| Crystal | Symmetry | Theory | Net moment [μB per atom] |
|---|---|---|---|
| Hf9Re5 | P6_3/mmc | r²SCAN | 0.00 |